DFT results

Task: estimate the r2SCAN result for the (010) surface of Ga4AlAs5 (Cm) (4.0 Å film).
Answer: nearest-neighbor distance averaged over all atoms 2.388 Å, slab thickness between the outermost nuclei 2.511 Å and shortest nearest-neighbor distance 2.385 Å

Task: estimate the optPBE-vdW result for Mg5Cu4Zn (101) (P4/mmm, tetragonal) (9.2 Å film).
Answer: DOS near EF (about ±0.2 eV) 0.362 states/eV per atom

Task: estimate the HSE06 result for NbPt4Pd2 (110) (C2/m, monoclinic) (10.7 Å film).
Answer: WF 5.06 eV

Q: What does r2SCAN give for a neutral P-on-Al antisite in Ga3AlPAs3 (Pmm2, orthorhombic) (32-atom cell, from the pure elements)?
A: The ΔEf is 3.32 eV.

Q: What does PBEsol give for Fe at the Ni position in layered perovskite Rb2NiF4 (1 in 4) (remark: doubtful: the moment doesn't fit the electron count, so bands are partly filled on this k-mesh)?
A: The total spin moment per cell is 2.16 μ_B and the largest on-site spin moment is 3.455 μ_B.

Task: estimate the LDA result for the (11-20) surface of Ca4N2ClI (R-3m) (5.5 Å film).
Answer: ionization potential 2.77 eV

Q: What does PET-OMAD-S (machine-learned potential) give for Hg at the Ga position in CuGaSn2O6 (R3, rhombohedral) (1 in 4)?
A: The substitution energy is 3.40 eV.

Q: What does LDA give for Ni12Sn3Sb (P4/mmm, tetragonal)?
A: The DOS near EF (about ±0.4 eV) is 0.644 states/eV per atom.

Q: What does r2SCAN+SOC give for the (10-10) surface of Zr6Ga2Al (P-62m) (13.0 Å film)?
A: The DOS near EF (about ±0.2 eV) is 1.347 states/eV per atom.

Q: What does HSE06 give for K at the Ba position (site 2 of 2) in Ba4CoTaO8 (Cmmm, orthorhombic) (1 in 12) (remark: doubtful: the step to a band edge, which was taken from another method's bands, may not hold here)?
A: The computed largest energy gap near the Fermi level is 0.851 eV.

Task: estimate the r2SCAN+D3(BJ) result for Te at the I position (site 2 of 3) in ZrI2Cl (Amm2, orthorhombic) (1 in 16).
Answer: lattice constant a 6.385 Å, cell length b 12.33 Å, c 7.324 Å, average bond length at the dopant site (2 nearest neighbors) 2.774 Å and relative variation of the volume per atom -0.516 %

Task: estimate the HISS result for Cs2InCrI3Cl3 (Fmm2).
Answer: magnetic moment 0.30 μ_B/atom

Task: estimate the mBEEF result for MnSe (I-4m2).
Answer: computed largest energy gap near the Fermi level 2.360 eV and computed HOMO-LUMO energy gap ΔEHL 2.360 eV
Measurements on MnSe (NaCl type, Fm-3m) find a band gap of 2.5 eV.

Task: estimate the BEEF-vdW result for PtNi3Al4 (I4/mmm, tetragonal).
Answer: DOS near EF (about ±0.2 eV) 0.410 states/eV per atom

Q: What does r2SCAN+SOC give for Pb at the Sb position in InSbTe2 (P4/mmm, tetragonal) (1 in 8) (remark: doubtful: it includes the strain energy of another functional's geometry)?
A: The substitution energy is -0.55 eV.

Q: What does r2SCAN give for Lu at the Mg position in spinel Mg2SiO4 (1 in 8)?
A: The total spin moment per cell is 1 μ_B.

Task: estimate the r2SCAN result for Zn at the Al position (next to 6 Al, 2 Fe and 4 La) in LaFeAl4 (Pmma, orthorhombic) (1 in 16).
Answer: substitution energy 0.62 eV

Task: estimate the LDA result for Sn at the Sc position in a sheet of ScPS4 (1 in 6) (remark: doubtful).
Answer: ionization potential 5.81 eV

Task: estimate the LDA result for Pb substituting for In (4-fold site) in CaIn5O8 (F-43m) (1 in 20) (remark: doubtful: it includes the strain energy of another functional's geometry).
Answer: substitution energy 0.32 eV

Task: estimate the HSE06 result for Ag5Cu (110) (P4/mmm, tetragonal) (8.1 Å film) (remark: doubtful).
Answer: DOS near EF (about ±0.2 eV) 0.236 states/eV per atom

Task: estimate the HSE06 result for a neutral missing Pb atom in Cs2Pb2STe2 (C2/m, monoclinic) (28-atom cell).
Answer: computed largest energy gap near the Fermi level 1.080 eV and computed HOMO-LUMO energy gap ΔEHL 0.055 eV

Task: estimate the LAK result for SrGaSiH (11-20) (P3m1, trigonal) (8.3 Å film).
Answer: computed minimum direct band gap 0.989 eV

Q: What does HSE06 give for MgYCuP2 (P3m1, trigonal)?
A: The computed minimum direct band gap is 2.050 eV.

Q: What does r2SCAN give for TiCr5Si2 (P-4m2, tetragonal)?
A: The DOS near EF (about ±0.4 eV) is 0.593 states/eV per atom.